Simulation summary

Calculations on In<sub>4</sub>NiPr (Cmcm) with r²SCAN (remark: 4f levels left out) yield a computed bandgap energy of 0.00 eV. With HSE, we obtain for Ga<sub>4</sub>In<sub>6</sub>Te<sub>25</sub> (I-4) a computed direct band gap of 1.53 eV and a computed band gap with SOC of 1.46 eV.